First-principles data

| formula | space group | case | method | remark | surface energy [J/m2] |
|---|---|---|---|---|---|
| CaPt12Zn3 (111) | Im-3m, cubic | - | DFT (r2SCAN) | - | 1.5 |
| Cu3La (010) | Cmcm, orthorhombic | - | DFT (r2SCAN) | - | 0.7 |
| Li7N24Ti16 (021) | Cmmm, orthorhombic | - | DFT (r2SCAN) | - | 1.2 |
| Heusler GaRu2Ta (331) | - | - | r2SCAN+rVV10 | - | 3.3 |
| Cs5PtRbTe2 (120) | Amm2, orthorhombic | - | r2SCAN+rVV10 | - | 0.3 |
| anti-Ruddlesden-Popper Sr4Sb2O | I4/mmm | (001) surface | DFT (r2SCAN) | - | 0.4 |
| N4OSiThY2 (101) | I4/mcm, tetragonal | - | DFT (r2SCAN) | may be polar | 2.5 |
| Cu(NO3)2 (cupric nitrate) | Fdd2, orthorhombic | (101) surface | r2SCAN+U+rVV10 | perhaps lowered by a distortion | 0.3 |